Relaxed structures from a DFT study of interstitial H near the interface of monoclinic ZrO2(001) on amorphous SiO2

They can include metastable forms and reference structures, such as a clean host or a free molecule. Learned potentials proposed many of the starting structures, and made any amorphous part.

A periodic cell (HO178Si39Zr50, charge -1), relaxed in HSE06:
268
Lattice="11.5549 0 0 0.1303 11.6515 0 0 0 26.6745" pbc="T T T"
O 0.546 4.138 0.098
O 2.894 8.729 0.14
O 8.018 8.913 0.125
O 3.495 11.439 0.108
O 10.612 1.856 0.151
O 1.186 6.825 0.244
O 6.238 4.205 0.353
O 2.803 2.319 0.542
O 0.594 9.4 0.542
O 9.729 5.367 0.557
O 7.518 0.285 0.659
Zr 5.76 11.506 0.691
O 5.458 7.103 0.832
Zr 3.538 6.842 1.035
Zr 10.084 9.094 1.015
Zr 0.809 2.267 1.284
Zr 7.835 4.531 1.289
Zr 9.199 0.808 1.448
Zr 4.787 3.235 1.434
Zr 0.139 5.654 1.63
Zr 2.438 10.204 1.597
Zr 6.864 8.067 1.704
O 1.218 0.342 1.821
O 8.387 2.72 1.845
O 3.672 4.94 1.801
O 5.912 9.831 1.909
O 10.732 7.434 2.048
O 5.505 1.482 2.388
O 10.198 10.8 2.437
O 7.794 6.234 2.493
O 0.913 3.833 2.588
O 3.309 8.463 2.618
O 10.922 1.771 2.787
O 1.743 6.338 2.834
O 8.696 8.746 2.75
O 3.899 11.066 2.822
O 6.361 4.053 2.868
O 8.203 0.584 3.325
O 3.562 2.89 3.265
O 10.418 5.187 3.265
O 1.259 9.843 3.304
O 5.937 7.671 3.534
Zr 0.223 0.026 3.714
Zr 7.21 2.333 3.745
Zr 2.653 4.67 3.754
Zr 9.578 7.053 3.761
Zr 4.884 9.451 3.798
Zr 4.002 1.084 4.065
Zr 8.74 10.408 4.138
Zr 10.948 3.406 4.205
Zr 6.371 5.759 4.213
Zr 1.792 8.026 4.177
O 1.955 0.805 4.455
O 8.934 3.09 4.534
O 4.368 5.443 4.515
O 6.718 10.134 4.491
O 11.328 7.629 4.606
O 5.894 1.358 5.059
O 1.309 3.694 5.144
O 8.273 6.008 5.149
O 10.623 10.675 5.083
O 3.665 8.35 5.201
O 11.258 1.498 5.388
O 6.673 3.822 5.426
O 2.103 6.143 5.448
O 9.049 8.465 5.414
O 4.433 10.826 5.391
O 3.615 2.088 5.936
O 10.576 4.442 5.995
O 1.372 9.071 5.953
O 8.347 11.402 5.966
O 6.002 6.662 6.088
Zr 1.605 1.76 6.352
Zr 8.545 4.101 6.401
Zr 3.962 6.421 6.435
Zr 10.945 8.696 6.406
Zr 6.337 11.059 6.351
Zr 9.977 0.435 6.76
Zr 5.352 2.789 6.754
Zr 0.776 5.122 6.837
Zr 7.76 7.419 6.837
Zr 3.129 9.755 6.8
O 9.026 2.259 7.14
O 6.77 9.203 7.129
O 2.163 11.557 7.09
O 4.407 4.589 7.184
O 11.422 6.931 7.277
O 6.23 1.08 7.674
O 10.956 10.375 7.692
O 1.647 3.402 7.755
O 8.626 5.719 7.803
O 4.017 8.043 7.805
O 0.11 1.301 8.004
O 7.084 3.664 8.031
O 4.836 10.61 7.978
O 2.479 5.968 8.082
O 9.439 8.261 8.084
O 8.897 0.11 8.563
O 4.297 2.47 8.572
O 2.013 9.396 8.552
O 11.241 4.773 8.651
O 6.706 7.105 8.72
Zr 7.975 1.916 8.949
Zr 3.345 4.257 9.034
Zr 5.713 8.893 8.994
Zr 1.089 11.228 8.956
Zr 10.309 6.583 9.144
Zr 4.735 0.633 9.335
Zr 0.147 2.952 9.435
Zr 9.458 9.936 9.409
Zr 7.161 5.268 9.488
Zr 2.502 7.635 9.504
O 2.719 0.262 9.709
O 7.455 9.626 9.743
O 9.701 2.535 9.846
O 5.132 4.937 9.916
O 0.534 7.17 9.974
O 6.631 0.888 10.255
O 11.338 10.237 10.27
O 2.033 3.218 10.353
O 8.995 5.504 10.443
O 4.441 7.817 10.427
O 0.461 1.006 10.632
O 7.402 3.353 10.577
O 5.19 10.313 10.563
O 2.853 5.652 10.686
O 9.788 8.003 10.794
O 4.346 1.623 11.114
O 2.124 8.906 11.157
O 9.037 11.02 11.181
O 11.339 3.959 11.273
Zr 2.339 1.212 11.586
O 6.733 6.174 11.583
Zr 9.258 3.608 11.682
Zr 4.74 5.96 11.689
Zr 7.108 10.532 11.655
Zr 0.114 8.328 11.787
Zr 6.216 2.23 11.859
Zr 3.88 9.541 11.945
Zr 10.81 11.62 11.949
Zr 1.553 4.628 12.079
Zr 8.477 7.084 12.428
O 7.565 8.806 12.393
O 3.028 11.218 12.377
O 9.774 1.801 12.617
O 5.046 3.862 12.578
O 1.467 6.946 12.657
O 7.155 0.652 12.832
O 11.104 9.89 12.798
O 2.562 2.912 12.903
O 4.027 7.766 13.036
O 7.754 2.917 13.068
O 9.378 4.994 13.136
O 5.478 10.561 13.144
O 10.555 7.101 13.236
O 0.676 0.606 13.268
O 3.304 5.446 13.319
Si 4.024 3.085 13.597
Si 2.746 6.938 13.637
Si 8.45 1.431 13.665
O 4.758 1.571 13.664
O 0.438 4.809 13.675
H 9.105 0.081 13.917
Si 10.637 5.606 13.972
Si 5.091 0.037 14.28
O 1.657 9.868 14.344
O 8.148 7.011 14.432
Si 0.889 11.331 14.572
O 3.921 3.551 15.098
O 2.382 7.455 15.132
O 4.027 11.089 15.16
O 8.207 1.806 15.307
O 11.007 11.03 15.274
O 6.207 0.272 15.405
O 10.483 5.379 15.575
Si 1.692 8.843 15.611
O 9.146 9.11 15.667
O 1.62 0.385 15.772
Si 8.344 7.7 15.857
O 0.163 8.647 16.075
Si 10.529 9.762 16.15
Si 6.943 1.436 16.244
Si 2.991 11.179 16.369
O 5.977 2.739 16.529
Si 4.592 3.584 16.55
O 6.903 7.943 16.531
O 2.532 9.655 16.748
O 4.729 5.158 16.892
O 9.121 6.87 17.049
Si 10.346 5.825 17.116
O 3.483 2.948 17.533
O 0.168 6.52 17.605
O 3.457 0.289 17.652
O 7.233 0.778 17.711
O 4.659 7.739 17.703
O 10.365 10.256 17.664
Si 6.155 8.379 17.872
Si 4.221 6.202 18.021
O 6.353 9.971 17.984
O 10.112 4.663 18.269
O 2.641 6.121 18.282
Si 3.075 1.672 18.41
O 1.5 1.659 18.738
Si 7.074 11.206 18.747
Si 1.17 6.419 18.855
Si 10.12 10.681 19.18
O 6.693 7.757 19.286
O 5.003 5.73 19.352
O 8.516 10.825 19.415
O 10.789 0.398 19.481
O 3.97 1.761 19.738
Si 10.793 4.384 19.744
O 1.178 7.792 19.69
O 0.621 5.231 19.81
Si 0.379 1.454 19.889
O 6.005 11.555 19.912
O 11.153 2.849 20.052
Si 6.175 6.492 20.144
O 10.775 9.546 20.142
O 7.411 5.499 20.392
O 1.814 10.17 20.521
Si 0.678 9.002 20.603
Si 4.825 0.818 20.719
O 9.822 4.832 20.967
O 1.172 0.961 21.238
O 5.792 1.769 21.587
Si 8.364 5.024 21.603
O 5.51 6.881 21.58
Si 2.212 11.306 21.621
O 3.814 11.632 21.559
O 5.253 4.268 22.097
O 7.759 3.613 22.195
O 0.569 8.552 22.16
Si 6.251 3.041 22.443
Si 5.086 5.772 22.681
O 8.36 6.204 22.742
O 1.76 10.689 23.075
O 3.599 5.9 23.241
Si 0.784 9.43 23.5
O 6.078 5.923 23.948
O 6.075 2.514 23.972
O 10.916 9.939 24.048
Si 7.491 6.667 24.05
O 7.241 8.24 24.311
O 10.233 0.721 24.443
O 11.354 3.015 24.525
O 1.738 4.719 24.464
O 8.405 10.487 24.568
O 3.556 1.476 24.681
Si 3.247 5.221 24.678
O 1.368 8.509 24.692
O 10.824 5.543 24.854
Si 9.924 10.871 24.895
Si 4.834 2.471 24.989
O 4.181 3.938 25.032
Si 0.355 4.398 25.165
Si 11.209 1.634 25.309
O 8.257 6.087 25.356
Si 7.389 9.489 25.358
O 1.154 1.083 25.747
O 3.464 6.251 25.846
O 6.061 10.291 25.775
Si 9.789 6.269 25.86
Si 2.786 1.117 26.069
O 10.23 7.78 26.097
Si 1.397 8.309 26.292
O 5.266 1.873 26.446
O 10.059 10.856 26.511

A periodic cell (HO356Si78Zr100, charge +1), relaxed in HSE06:
535
Lattice="11.6852 11.6515 0 -11.4247 11.6515 0 0 0 26.6745" pbc="T T T"
O 0.553 4.129 0.089
O 2.903 8.706 0.139
O -3.536 8.908 0.12
O 8.032 8.902 0.134
O -8.056 11.434 0.118
O 3.491 11.423 0.107
O 0.675 15.777 0.106
O 3.036 20.37 0.145
O -0.95 1.859 0.155
O 1.186 6.812 0.239
O -0.812 13.498 0.157
O 1.321 18.475 0.247
O -5.179 15.836 0.359
O 6.377 15.835 0.356
O -1.827 5.359 0.545
O 0.605 9.388 0.53
O -8.604 13.966 0.545
O 2.943 13.954 0.546
O 0.739 21.05 0.548
O -3.896 11.944 0.647
O -1.682 17.017 0.571
Zr -5.781 11.505 0.661
Zr 5.768 11.486 0.674
O 7.653 11.926 0.667
O -6.088 7.092 0.832
O 5.471 7.089 0.847
Zr 3.548 6.827 1.038
Zr -1.462 9.082 0.997
Zr 3.675 18.482 1.026
Zr -1.325 20.738 1.017
Zr 0.814 2.259 1.273
Zr -3.71 4.521 1.285
Zr 0.946 13.911 1.277
Zr -3.58 16.176 1.29
Zr 9.335 12.45 1.445
Zr -2.217 12.452 1.439
Zr -6.635 14.868 1.411
Zr 4.921 14.871 1.423
Zr 0.142 5.643 1.611
Zr -9.106 10.195 1.597
Zr 2.443 10.192 1.584
Zr 0.278 17.298 1.626
Zr -4.686 8.066 1.691
Zr 6.88 8.057 1.703
O 3.692 4.925 1.822
O -10.195 11.987 1.835
O 1.351 11.98 1.821
O 3.812 16.579 1.81
O -5.638 9.831 1.91
O 5.928 9.819 1.923
O -3.024 14.37 1.863
O 8.523 14.362 1.863
O -0.814 7.423 2.048
O -0.676 19.081 2.068
O -1.351 10.797 2.438
O -5.912 13.134 2.381
O 5.647 13.133 2.403
O -3.754 6.229 2.49
O 10.211 10.798 2.452
O -3.614 17.878 2.506
O 0.921 3.828 2.582
O -8.237 8.459 2.626
O 3.319 8.459 2.623
O 1.051 15.479 2.59
O -2.852 8.74 2.747
O -0.624 1.766 2.784
O 1.754 6.329 2.827
O 8.71 8.74 2.767
O -7.655 11.056 2.846
O 3.906 11.055 2.822
O -0.492 13.417 2.791
O 1.884 17.983 2.839
O -5.047 15.703 2.881
O 6.502 15.702 2.874
O -1.141 5.17 3.256
O 1.26 9.827 3.296
O -3.225 12.223 3.319
O 8.337 12.22 3.333
O -7.861 14.524 3.27
O 3.694 14.526 3.266
O -1 16.826 3.275
O 1.393 21.48 3.31
O -5.608 7.663 3.533
O 5.95 7.658 3.544
Zr 2.668 4.658 3.738
Zr -1.972 7.041 3.745
Zr -11.197 11.665 3.705
Zr 0.36 11.662 3.698
Zr -4.207 13.975 3.739
Zr 7.344 13.972 3.736
Zr 2.795 16.308 3.741
Zr -6.659 9.441 3.793
Zr 4.895 9.438 3.788
Zr -1.835 18.692 3.763
Zr -2.807 10.402 4.12
Zr 8.754 10.401 4.138
Zr -7.412 12.728 4.061
Zr 4.144 12.723 4.053
Zr -0.601 3.397 4.186
Zr -5.174 5.754 4.196
Zr 1.797 8.016 4.16
Zr -0.468 15.047 4.197
Zr -5.042 17.402 4.21
Zr 1.932 19.669 4.168
O 4.38 5.433 4.53
O -4.824 10.117 4.508
O 6.736 10.112 4.515
O -9.459 12.439 4.471
O 2.095 12.441 4.456
O 4.508 17.086 4.52
O -2.611 3.062 4.557
O -0.221 7.615 4.608
O -2.481 14.715 4.564
O -0.083 19.261 4.631
O 1.311 3.675 5.142
O -3.279 5.992 5.147
O -0.93 10.659 5.079
O 10.633 10.653 5.101
O -5.525 12.996 5.071
O 6.035 12.987 5.076
O 1.442 15.328 5.145
O -7.88 8.328 5.209
O 3.672 8.327 5.204
O -3.143 17.642 5.167
O -0.299 1.478 5.375
O 2.107 6.127 5.445
O -2.503 8.454 5.417
O -7.105 10.803 5.415
O 4.444 10.805 5.394
O -0.161 13.132 5.389
O -4.745 15.457 5.447
O 6.811 15.456 5.43
O -2.361 20.099 5.439
O 2.239 17.774 5.454
O 1.381 9.068 5.944
O 3.758 13.727 5.936
O -0.97 4.443 5.988
O -3.2 11.418 5.96
O 8.361 11.41 5.984
O -7.798 13.731 5.953
O -0.838 16.089 6.008
O 1.517 20.718 5.96
O -5.544 6.66 6.092
O 6.016 6.66 6.106
Zr 1.612 1.756 6.326
Zr 6.353 11.049 6.344
Zr 1.75 13.398 6.329
Zr -2.998 4.093 6.385
Zr 3.973 6.419 6.421
Zr -0.601 8.698 6.385
Zr -5.199 11.048 6.35
Zr -2.867 15.744 6.401
Zr 4.106 18.055 6.418
Zr -0.46 20.338 6.404
Zr -1.44 12.079 6.742
Zr 5.497 14.419 6.743
Zr 0.782 5.125 6.806
Zr -3.793 7.419 6.821
Zr -8.406 9.733 6.791
Zr 3.143 9.738 6.781
Zr 10.124 12.078 6.756
Zr -6.062 14.423 6.756
Zr 0.919 16.76 6.82
Zr -3.651 19.062 6.838
O -9.357 11.546 7.108
O 2.179 11.543 7.092
O 4.414 4.573 7.191
O -4.766 9.207 7.165
O 6.811 9.206 7.168
O -2.359 13.919 7.197
O 9.209 13.917 7.201
O 4.548 16.218 7.178
O -0.131 6.93 7.282
O 0.017 18.572 7.312
O -0.598 10.381 7.678
O -5.181 12.721 7.706
O 6.396 12.718 7.705
O -0.445 22.024 7.709
O 1.651 3.415 7.755
O -2.927 5.725 7.796
O -7.516 8.027 7.824
O 4.041 8.043 7.813
O 1.785 15.048 7.75
O -2.775 17.369 7.83
O 0.131 1.305 7.956
O -6.709 10.596 8.017
O 4.856 10.6 7.98
O 0.253 12.943 8
O -4.325 15.308 8.049
O 7.234 15.302 8.025
O 2.487 5.976 8.07
O -2.113 8.268 8.092
O 2.624 17.612 8.078
O -1.956 19.908 8.12
O 2.01 9.374 8.533
O -0.338 4.767 8.642
O -2.546 11.743 8.561
O 9.059 11.741 8.614
O -7.119 14.101 8.613
O 4.441 14.091 8.569
O 2.155 21.019 8.552
O -4.836 7.103 8.736
O 6.735 7.106 8.742
O -0.172 16.41 8.683
Zr -10.446 11.198 8.905
Zr 1.105 11.204 8.926
Zr 3.361 4.264 9.004
Zr -5.833 8.883 9.022
Zr 5.743 8.892 8.998
Zr 8.113 13.543 8.95
Zr -3.442 13.551 8.954
Zr 3.487 15.88 9.003
Zr -1.238 6.592 9.117
Zr -1.085 18.223 9.136
Zr -6.685 12.249 9.34
Zr 4.883 12.252 9.326
Zr 0.136 2.954 9.372
Zr -4.386 5.254 9.446
Zr -2.116 9.937 9.397
Zr 9.487 9.914 9.435
Zr 0.287 14.566 9.409
Zr 2.51 7.635 9.484
Zr -4.251 16.917 9.479
Zr 2.693 19.259 9.48
O 2.875 11.874 9.717
O -4.116 9.634 9.799
O 7.499 9.614 9.814
O -8.695 11.878 9.762
O -1.709 14.098 9.942
O -6.273 16.609 9.89
O 5.294 16.568 9.887
O -1.832 2.423 9.968
O 0.532 7.173 9.97
O 0.696 18.836 10.017
O -0.238 10.225 10.236
O 2.021 3.191 10.342
O -4.804 12.516 10.308
O 6.792 12.487 10.306
O 2.156 14.838 10.334
O -0.057 21.882 10.307
O -2.528 5.414 10.411
O 4.442 7.814 10.427
O 0.446 1.043 10.473
O -7.101 7.797 10.458
O -2.393 17.105 10.471
O -6.4 10.277 10.642
O 5.224 10.299 10.57
O 0.611 12.634 10.599
O -4.008 14.98 10.588
O 7.535 14.965 10.56
O 2.861 5.633 10.659
O 3.016 17.26 10.651
O -1.788 7.97 10.809
O -1.575 19.658 10.836
O 2.124 8.932 11.141
O 4.496 13.278 11.098
O 2.306 20.569 11.136
O -2.537 11.044 11.2
O -7.075 13.225 11.166
O -0.214 3.926 11.279
O 9.128 10.965 11.314
O -0.088 15.532 11.296
Zr -9.117 13 11.484
Zr -2.279 3.704 11.623
O -4.777 6.17 11.583
Zr 2.475 12.847 11.574
O -4.666 17.852 11.569
Zr 4.753 5.995 11.651
Zr 7.158 10.529 11.699
Zr -4.459 10.556 11.683
Zr -2.124 15.31 11.654
Zr 4.914 17.554 11.669
Zr 0.321 19.967 11.748
Zr 0.109 8.331 11.764
Zr 10.872 11.827 11.832
Zr -5.237 13.888 11.841
Zr 6.321 13.853 11.829
Zr 3.878 9.554 11.929
Zr -0.732 11.634 11.883
Zr -7.681 9.438 12.042
Zr 1.711 16.243 12.036
Zr 1.555 4.67 12.081
O 3.069 11.236 12.401
Zr -3.091 7.127 12.479
O -4.025 8.847 12.453
O 7.628 8.819 12.466
O -8.72 11.186 12.511
O 5.193 15.507 12.536
O -6.358 15.565 12.488
Zr -2.944 18.722 12.465
O 1.482 6.94 12.601
O 1.65 18.545 12.554
O -0.487 9.921 12.737
O 0.28 21.862 12.838
O 0.823 0.843 12.947
O 2.612 2.984 12.885
O 7.418 12.353 12.934
O -1.736 13.297 12.895
O 9.858 13.341 12.916
O 2.706 14.533 12.882
O -7.473 7.627 13.033
O 4.019 7.809 13.046
O -4.19 12.348 12.955
O -2.133 5.02 13.132
O 5.528 10.624 13.127
O -3.734 14.752 13.1
O 7.824 14.756 13.061
O -1.943 16.667 13.134
O -6.153 10.662 13.171
O 0.813 12.258 13.206
O -0.808 18.826 13.247
O 3.324 5.476 13.29
O -0.987 7.145 13.262
O 3.434 16.989 13.27
Si -10.057 10.981 13.54
Si 2.74 6.961 13.618
O 4.935 13.259 13.635
Si 4.158 14.772 13.582
Si -7.357 14.854 13.574
Si 2.883 18.477 13.606
O 0.46 4.853 13.683
O -6.577 13.344 13.671
Si -3.133 13.374 13.722
Si 8.434 13.398 13.712
O 0.634 16.493 13.652
O 2.299 21.046 13.924
Si -0.896 5.649 13.993
Si -0.698 17.314 13.976
O 1.584 9.864 14.3
Si 5.191 11.719 14.271
Si -6.367 11.797 14.306
O -3.314 18.565 14.431
O -3.403 7.038 14.456
Si 0.824 11.331 14.52
O 2.303 7.455 15.097
O -0.673 11.063 15.126
O 3.952 11.131 15.081
O 10.241 11.085 15.133
O -7.666 11.418 15.139
O 4.064 15.193 15.094
O -7.377 15.351 15.062
O 2.44 18.846 15.123
O -10.148 11.449 15.151
H 10.917 11.748 15.31
O -3.221 13.352 15.346
O 8.32 13.426 15.33
O 6.282 11.941 15.425
Si 1.88 20.356 15.365
O -5.257 11.889 15.456
O -1.075 5.409 15.585
Si 1.633 8.852 15.583
O -0.834 17.12 15.576
O 0.295 20.475 15.602
O -2.477 9.165 15.701
O 1.654 12.002 15.757
O -2.325 20.557 15.801
Si -3.239 7.731 15.892
Si -3.177 19.184 15.905
Si -0.989 21.393 16.038
O 0.103 8.717 16.068
Si -1.082 9.84 16.12
Si -8.878 11.113 16.124
Si 2.939 11.181 16.32
Si -4.517 13.027 16.322
Si 7.018 13.08 16.285
O 6.799 7.84 16.522
O -4.694 7.936 16.538
O -9.006 9.535 16.502
O -5.435 14.359 16.546
O 6.114 14.417 16.53
Si -6.813 15.23 16.558
Si 4.71 15.249 16.561
O 2.52 9.648 16.69
O 4.834 16.822 16.889
O 4.775 5.105 17.029
Si -1.225 5.85 17.133
O -2.442 6.905 17.06
Si -1.095 17.451 17.137
O -2.48 18.269 17.069
O -7.997 14.509 17.373
O -8.726 11.95 17.458
O 3.618 14.59 17.54
O 0.147 6.545 17.631
O -1.18 10.429 17.603
O 3.578 11.937 17.577
O -0.808 21.831 17.576
O 4.588 7.719 17.729
O -6.949 7.753 17.682
O 7.347 12.42 17.718
O 0.151 18.349 17.672
O -4.2 12.389 17.77
Si -5.449 8.367 17.882
Si 6.089 8.357 17.863
O 6.333 9.952 17.91
O -5.217 9.957 18.009
Si 4.274 17.873 17.995
Si 4.189 6.18 18.093
O -1.211 16.225 18.227
O 2.678 17.794 18.158
O -1.483 4.669 18.252
O 2.606 6.029 18.272
Si -8.555 13.32 18.29
Si 3.23 13.29 18.401
Si 7.102 11.14 18.708
O 1.399 1.99 18.835
Si -4.466 11.148 18.813
O 1.664 13.266 18.759
Si 1.258 18.137 18.838
Si 1.154 6.369 18.876
Si 10.212 10.642 19.066
Si -1.398 10.698 19.167
O 8.595 10.728 19.221
O -4.928 7.726 19.287
O 6.645 7.792 19.289
O -3.005 10.774 19.426
O 10.953 12.049 19.359
O -7.468 13.132 19.442
O 5.004 17.407 19.358
O 4.935 5.789 19.465
O -0.624 12.06 19.553
Si -0.843 4.389 19.75
O 1.231 7.726 19.73
O 4.182 13.322 19.685
Si -0.593 16.019 19.745
O 1.393 19.479 19.701
O 0.581 5.167 19.797
O 0.742 16.939 19.796
Si 0.284 1.524 19.914
O 6.1 11.477 19.933
Si 0.558 13.091 19.932
O -0.716 9.505 20.028
O -5.508 11.479 20.006
O -0.62 2.837 20.126
Si -5.469 6.468 20.143
O -0.174 14.511 20.104
O -0.604 21.2 20.097
Si 6.156 6.545 20.191
O -4.247 5.454 20.374
O -4.025 17.202 20.384
O 1.855 10.137 20.514
O -9.725 10.213 20.525
Si 0.713 8.974 20.585
Si -6.642 12.443 20.635
Si 0.847 20.68 20.603
Si 5.023 12.405 20.706
O -1.795 4.932 20.938
O -1.626 16.457 20.916
O -10.332 12.636 21.233
O 1.368 12.581 21.26
O -5.764 13.557 21.388
O 3.874 11.578 21.543
Si -3.256 5.042 21.583
O -6.098 6.858 21.592
O 5.55 6.956 21.646
Si 2.269 11.262 21.621
Si -9.382 11.359 21.628
O -7.788 11.725 21.563
O 5.959 13.392 21.564
Si -3.077 16.664 21.573
O 0.547 8.56 22.146
O -3.712 15.249 22.122
O 5.366 15.886 22.107
O -6.194 15.993 22.092
O 7.881 15.267 22.191
O 0.711 20.232 22.157
Si -5.237 14.718 22.355
Si 6.383 14.669 22.434
Si 5.091 5.829 22.716
O -3.261 6.226 22.712
Si 5.191 17.391 22.691
O -3.057 17.808 22.75
O 1.814 10.646 23.073
O -9.824 10.734 23.081
O 3.603 5.955 23.272
O 3.706 17.511 23.252
Si 0.805 9.413 23.494
Si 0.915 21.101 23.504
O -5.415 14.095 23.852
O -5.506 5.904 23.961
Si -4.097 6.659 24.045
O 6.204 14.13 23.961
O -5.34 17.578 23.987
O -0.603 9.943 24.061
Si -3.913 18.297 24.056
O -0.515 21.578 24.064
O -4.346 8.229 24.315
O 7.284 8.225 24.309
O -1.198 12.365 24.446
O -0.197 3.007 24.52
O 1.745 4.706 24.451
O 10.367 12.366 24.45
O -0.098 14.663 24.531
O 1.875 16.317 24.481
O -3.132 10.458 24.557
O 8.404 10.493 24.585
Si 3.253 5.206 24.673
O 1.378 8.476 24.681
O -7.899 13.106 24.669
O 3.689 13.106 24.68
Si 3.378 16.834 24.69
O 1.512 20.18 24.692
O -0.724 5.537 24.846
Si -1.619 10.859 24.891
Si 9.925 10.868 24.904
Si -6.604 14.09 24.932
O -0.581 17.2 24.865
Si 4.972 14.094 24.984
O -7.231 15.569 24.987
O 4.324 15.563 25.058
Si 0.36 4.391 25.153
Si 0.482 16.034 25.17
Si -0.35 1.634 25.313
O -3.299 6.079 25.334
Si -4.162 9.477 25.346
Si -0.224 13.28 25.308
Si 7.404 9.47 25.359
O -3.152 17.725 25.37
Si -1.77 6.258 25.841
O -5.484 10.292 25.765
O 6.066 10.257 25.785
O -10.277 12.741 25.782
O 1.282 12.74 25.753
O 3.47 6.194 25.879
Si -1.622 17.915 25.868
O 3.591 17.872 25.855
O -1.328 7.769 26.094
Si -8.637 12.761 26.072
Si 2.916 12.756 26.065
O -1.18 19.426 26.114
Si 1.407 8.292 26.28
Si 1.537 19.959 26.289
O -6.15 13.51 26.397
O 5.406 13.495 26.446
O -1.494 10.847 26.512
O 10.063 10.854 26.525
